[DFT-PBEsol] orthorhombic intermetallic Ca2IrRhZn4 (space group Amm2) (remark: doubtful: the cell and its end members may not have kept one structure): CaRhZn2–CaIrZn2 mixing energy (Cmcm endmembers as reference) = -0.876 meV per atom